Within PBEsol, L12 PtAu₃ in Pm-3m is found to have a bulk elastic modulus of 199 GPa. LuBi₂O₄Cl in P4/mmm was studied in PET-OMAD-S (machine-learned potential), where its isotropic shear modulus μ (Hill approximation) equals 46.28 GPa, its E_VRH equals 114.3 GPa, its elastic modulus C11 equals 174.7 GPa, its elastic modulus C12 equals 72.96 GPa, its elastic modulus C13 equals 21.96 GPa and its elastic modulus C33 equals 103.2 GPa. Within PET-OMAD-S (machine-learned potential), face-centered cubic lead is found to have a longitudinal wave velocity of the polycrystalline aggregate of 2.083 km/s, an aggregate shear-wave velocity V_S of 0.840 km/s and a Debye characteristic temperature from elastic data of 91.08 K. Experiment gives it a longitudinal speed of sound of 1.96 km/s (298 K), a transverse speed of sound of 0.69 km/s (298 K) and a Debye temperature of 88 K (fcc). MAX-phase Ti₂CGe (under uniaxial strain of -0.75% in the [0001] direction) was studied in r2SCAN, where its mean density of states in a window of roughly ±0.2 eV centred on E_F equals 0.390 states/eV per atom, its strain energy E_s equals 0.633 meV per atom and its σ_uniaxial (tensile > 0) equals -2.043 GPa. HfMoTi2N4 in P4mm was studied in PBEsol, where its frequency of the lowest Γ-point optical mode (negative values denote imaginary frequencies) equals 87.64 cm⁻¹. Within r2SCAN, AlNbC2 in P3m1 is found to have a cell volume per atom of 12.5 Å³ per atom. AlB2-type magnesium diboride in P6/mmm (under uniaxial strain of +0.8% in the [0001] direction) was studied in LDA, where its calculated VBM–CBM gap equals 0.00 eV. Experiment gives unstrained MgB2 (P6/mmm) a band gap of 0 eV (a metal, no gap). HgAl₂S₄ in Fd-3m was studied in PBEsol+D3, where its electron effective mass equals 0.14 m₀.